Simulation summary

neutral Pd atom interacting with a neutral Hf atom in vacuum, lowest state found, head-on (180° c.m. scattering), c.m. energies | scalar-relativistic PBE0 (remark: not checked against measurements) | distance of closest approach (at 300 eV): 0.943 Å | distance of closest approach (at 1000 eV): 0.717 Å | distance of closest approach (at 3000 eV): 0.529 Å
neutral Ga atom interacting with a neutral Pb atom in vacuum, lowest state found, head-on (180° c.m. scattering), c.m. energies | scalar-relativistic LDA (remark: not checked against measurements) | distance of closest approach (at 300 eV): 0.925 Å | distance of closest approach (at 1000 eV): 0.684 Å | distance of closest approach (at 3000 eV): 0.503 Å
neutral O atom interacting with a neutral Bi atom in vacuum, lowest state found, head-on (180° c.m. scattering), c.m. energies | scalar-relativistic r2SCAN (remark: not checked against measurements) | distance of closest approach (at 300 eV): 0.731 Å | distance of closest approach (at 1000 eV): 0.511 Å | distance of closest approach (at 3000 eV): 0.343 Å
an isolated pair of neutral N and Sr atoms, lowest electronic state found, head-on collision, by centre-of-mass energy | scalar-relativistic r2SCAN (remark: not checked against measurements) | distance of closest approach (at 1000 eV): 0.4111 Å | distance of closest approach (at 3000 eV): 0.2633 Å
neutral Co atom interacting with a neutral Cd atom in vacuum, lowest state found, head-on (180° c.m. scattering), c.m. energies | scalar-relativistic MP2 (remark: not checked against measurements) | distance of closest approach (at 1 eV): 2.052 Å | distance of closest approach (at 3 eV): 1.871 Å | distance of closest approach (at 10 eV): 1.624 Å | distance of closest approach (at 100 eV): 1.087 Å | distance of closest approach (at 300 eV): 0.837 Å
neutral Rb atom interacting with a neutral Bi atom in vacuum, lowest state found, head-on (180° c.m. scattering), c.m. energies | scalar-relativistic CCSD(T) (remark: not checked against measurements; lacks spin-orbit coupling, which matters here) | distance of closest approach (at 1 eV): 2.572 Å | distance of closest approach (at 3 eV): 2.296 Å | distance of closest approach (at 10 eV): 1.932 Å | distance of closest approach (at 30 eV): 1.613 Å | distance of closest approach (at 100 eV): 1.273 Å
neutral Si atom interacting with a neutral Ir atom in vacuum, lowest state found, head-on (180° c.m. scattering), c.m. energies | scalar-relativistic r2SCAN (remark: not checked against measurements) | distance of closest approach (at 1000 eV): 0.570 Å | distance of closest approach (at 3000 eV): 0.3998 Å
neutral Sc atom interacting with a neutral Bi atom in vacuum, lowest state found, head-on (180° c.m. scattering), c.m. energies | scalar-relativistic Hartree-Fock (remark: not checked against measurements; lacks spin-orbit coupling, which matters here) | distance of closest approach (at 3 eV): 2.187 Å | distance of closest approach (at 10 eV): 1.852 Å | distance of closest approach (at 30 eV): 1.536 Å | distance of closest approach (at 100 eV): 1.197 Å
neutral Fe atom interacting with a neutral Re atom in vacuum, lowest state found, head-on (180° c.m. scattering), c.m. energies | scalar-relativistic MP2 (remark: not checked against measurements; lacks spin-orbit coupling, which matters here; far from CCSD(T), as second order isn't enough) | distance of closest approach (at 3 eV): 1.479 Å | distance of closest approach (at 10 eV): 1.385 Å | distance of closest approach (at 30 eV): 1.247 Å
neutral Mg atom interacting with a neutral Sn atom in vacuum, lowest state found, head-on (180° c.m. scattering), c.m. energies | scalar-relativistic ωB97M-V (remark: not checked against measurements) | distance of closest approach (at 1 eV): 2.132 Å | distance of closest approach (at 3 eV): 1.937 Å | distance of closest approach (at 10 eV): 1.628 Å | distance of closest approach (at 30 eV): 1.312 Å | distance of closest approach (at 100 eV): 1.012 Å | distance of closest approach (at 300 eV): 0.771 Å
neutral B atom interacting with a neutral S atom in vacuum, lowest state found, head-on (180° c.m. scattering), c.m. energies | scalar-relativistic CCSD(T) (remark: not checked against measurements) | distance of closest approach (at 1 eV): 1.219 Å | distance of closest approach (at 3 eV): 1.181 Å | distance of closest approach (at 10 eV): 1.085 Å | distance of closest approach (at 30 eV): 0.931 Å | distance of closest approach (at 100 eV): 0.680 Å | distance of closest approach (at 300 eV): 0.4606 Å
neutral As atom interacting with a neutral Hg atom in vacuum, lowest state found, head-on (180° c.m. scattering), c.m. energies | scalar-relativistic PBE0 (remark: not checked against measurements) | distance of closest approach (at 1 eV): 2.196 Å | distance of closest approach (at 3 eV): 1.948 Å | distance of closest approach (at 10 eV): 1.690 Å | distance of closest approach (at 30 eV): 1.442 Å | distance of closest approach (at 100 eV): 1.171 Å | distance of closest approach (at 300 eV): 0.935 Å
neutral W atom interacting with a second neutral W atom in vacuum, lowest state found, head-on (180° c.m. scattering), c.m. energies | scalar-relativistic LDA (remark: not checked against measurements) | distance of closest approach (at 300 eV): 0.972 Å | distance of closest approach (at 1000 eV): 0.754 Å | distance of closest approach (at 3000 eV): 0.576 Å
neutral Ti atom interacting with a neutral I atom in vacuum, lowest state found, head-on (180° c.m. scattering), c.m. energies | scalar-relativistic ωB97M-V (remark: not checked against measurements) | distance of closest approach (at 1000 eV): 0.613 Å | distance of closest approach (at 3000 eV): 0.4279 Å
neutral Br atom interacting with a neutral Pb atom in vacuum, lowest state found, head-on (180° c.m. scattering), c.m. energies | scalar-relativistic r2SCAN (remark: not checked against measurements; lacks spin-orbit coupling, which matters here) | distance of closest approach (at 1 eV): 1.981 Å | distance of closest approach (at 3 eV): 1.902 Å | distance of closest approach (at 10 eV): 1.733 Å | distance of closest approach (at 30 eV): 1.505 Å | distance of closest approach (at 100 eV): 1.216 Å
neutral K atom interacting with a neutral Cu atom in vacuum, lowest state found, head-on (180° c.m. scattering), c.m. energies | scalar-relativistic ωB97M-V (remark: not checked against measurements) | distance of closest approach (at 1 eV): 1.874 Å | distance of closest approach (at 3 eV): 1.698 Å | distance of closest approach (at 10 eV): 1.442 Å | distance of closest approach (at 30 eV): 1.198 Å | distance of closest approach (at 100 eV): 0.926 Å | distance of closest approach (at 300 eV): 0.704 Å
neutral Na atom interacting with a neutral Ba atom in vacuum, lowest state found, head-on (180° c.m. scattering), c.m. energies | scalar-relativistic PBE0 (remark: not checked against measurements) | distance of closest approach (at 1000 eV): 0.525 Å | distance of closest approach (at 3000 eV): 0.3516 Å
neutral Ne atom interacting with a neutral Mn atom in vacuum, lowest state found, head-on (180° c.m. scattering), c.m. energies | scalar-relativistic Hartree-Fock (remark: not checked against measurements) | distance of closest approach (at 1000 eV): 0.4035 Å | distance of closest approach (at 3000 eV): 0.2542 Å
neutral Zn atom interacting with a neutral Au atom in vacuum, lowest state found, head-on (180° c.m. scattering), c.m. energies | scalar-relativistic r2SCAN (remark: not checked against measurements) | distance of closest approach (at 1000 eV): 0.667 Å | distance of closest approach (at 3000 eV): 0.4925 Å
neutral Ar atom interacting with a neutral Co atom in vacuum, lowest state found, head-on (180° c.m. scattering), c.m. energies | scalar-relativistic CCSD(T) (remark: not checked against measurements) | distance of closest approach (at 1 eV): 2.176 Å | distance of closest approach (at 30 eV): 1.189 Å | distance of closest approach (at 100 eV): 0.902 Å | distance of closest approach (at 300 eV): 0.692 Å | distance of closest approach (at 1000 eV): 0.4887 Å
an isolated pair of neutral Be and V atoms, lowest electronic state found, head-on collision, by centre-of-mass energy | scalar-relativistic Hartree-Fock (remark: not checked against measurements) | distance of closest approach (at 3 eV): 1.680 Å | distance of closest approach (at 10 eV): 1.254 Å | distance of closest approach (at 30 eV): 0.929 Å | distance of closest approach (at 100 eV): 0.680 Å | distance of closest approach (at 300 eV): 0.4631 Å | distance of closest approach (at 1000 eV): 0.2856 Å
neutral As atom interacting with a neutral Ba atom in vacuum, lowest state found, head-on (180° c.m. scattering), c.m. energies | scalar-relativistic PBE0 (remark: not checked against measurements) | distance of closest approach (at 1 eV): 2.090 Å | distance of closest approach (at 3 eV): 1.979 Å | distance of closest approach (at 10 eV): 1.766 Å | distance of closest approach (at 30 eV): 1.509 Å | distance of closest approach (at 100 eV): 1.201 Å | distance of closest approach (at 300 eV): 0.925 Å
neutral F atom interacting with a neutral Na atom in vacuum, lowest state found, head-on (180° c.m. scattering), c.m. energies | scalar-relativistic MP2 (remark: not checked against measurements) | distance of closest approach (at 1000 eV): 0.3061 Å | distance of closest approach (at 3000 eV): 0.1751 Å
an isolated pair of neutral S and Te atoms, lowest electronic state found, head-on collision, by centre-of-mass energy | scalar-relativistic ωB97M-V (remark: not checked against measurements) | distance of closest approach (at 1 eV): 1.776 Å | distance of closest approach (at 3 eV): 1.714 Å | distance of closest approach (at 10 eV): 1.578 Å | distance of closest approach (at 30 eV): 1.379 Å | distance of closest approach (at 100 eV): 1.093 Å | distance of closest approach (at 300 eV): 0.824 Å
neutral B atom interacting with a neutral Pd atom in vacuum, lowest state found, head-on (180° c.m. scattering), c.m. energies | scalar-relativistic LDA (remark: not checked against measurements) | distance of closest approach (at 1000 eV): 0.3843 Å | distance of closest approach (at 3000 eV): 0.2447 Å
neutral Ni atom interacting with a neutral Pt atom in vacuum, lowest state found, head-on (180° c.m. scattering), c.m. energies | scalar-relativistic r2SCAN (remark: not checked against measurements) | distance of closest approach (at 300 eV): 0.868 Å | distance of closest approach (at 1000 eV): 0.654 Å | distance of closest approach (at 3000 eV): 0.4801 Å
neutral K atom interacting with a neutral Fe atom in vacuum, lowest state found, head-on (180° c.m. scattering), c.m. energies | scalar-relativistic Hartree-Fock (remark: not checked against measurements) | distance of closest approach (at 3000 eV): 0.3292 Å
neutral Cl atom interacting with a neutral Lu atom in vacuum, lowest state found, head-on (180° c.m. scattering), c.m. energies | scalar-relativistic PBE0 (remark: not checked against measurements) | distance of closest approach (at 1000 eV): 0.581 Å | distance of closest approach (at 3000 eV): 0.4121 Å
neutral Mn atom interacting with a second neutral Mn atom in vacuum, lowest state found, head-on (180° c.m. scattering), c.m. energies | scalar-relativistic PBE0 (remark: not checked against measurements) | distance of closest approach (at 1 eV): 2.129 Å | distance of closest approach (at 3 eV): 1.777 Å | distance of closest approach (at 10 eV): 1.305 Å | distance of closest approach (at 30 eV): 1.104 Å | distance of closest approach (at 100 eV): 0.887 Å | distance of closest approach (at 300 eV): 0.691 Å
neutral Ca atom interacting with a neutral V atom in vacuum, lowest state found, head-on (180° c.m. scattering), c.m. energies | scalar-relativistic ωB97M-V (remark: not checked against measurements) | distance of closest approach (at 1 eV): 2.093 Å | distance of closest approach (at 3 eV): 1.784 Å | distance of closest approach (at 10 eV): 1.482 Å | distance of closest approach (at 30 eV): 1.218 Å | distance of closest approach (at 100 eV): 0.931 Å | distance of closest approach (at 300 eV): 0.705 Å
neutral C atom interacting with a neutral Hf atom in vacuum, lowest state found, head-on (180° c.m. scattering), c.m. energies | scalar-relativistic PBE0 (remark: not checked against measurements) | distance of closest approach (at 300 eV): 0.635 Å | distance of closest approach (at 1000 eV): 0.4351 Å | distance of closest approach (at 3000 eV): 0.2888 Å
neutral Li atom interacting with a neutral Ba atom in vacuum, lowest state found, head-on (180° c.m. scattering), c.m. energies | scalar-relativistic CCSD(T) (remark: not checked against measurements) | distance of closest approach (at 3000 eV): 0.2106 Å